Calculated properties

r2SCAN+rVV10 gives the reaction O-H* + RuO4 → O-RuO3(OH)* at a full inhibitor layer of (dimethylamino)trimethylsilane (bound by SiMe3(NMe2) + H* → SiC3H9* + C2H7N; 2.8 per nm²) on a-SiO2 slab with 4.1 surface OH per nm² (cell footprint 1.45 nm²) (remark: not checked against measurements; one patch of a glass that a learned potential made; the slab has a lower form) a TS energy relative to separated reactants of 1.41 eV, an Ea from the adsorbed state of 1.86 eV, a ΔETS = ETS(with inhibitor) − ETS(without inhibitor), best site on each surface of 0.78 eV and a reaction energy to the adsorbed products, relative to the separated reactants of 1.19 eV.